Simulation summary

Compound & System & Functional & Remark & ΔE_mix vs. isostructural 2D TiSnS4 and 2D TiSnSe4 [meV/atom] \\
\hline
TiSnSe2S2 & two-dimensional crystal & revPBE & doubtful: it includes the strain energy of another functional's geometry & 0.147 \\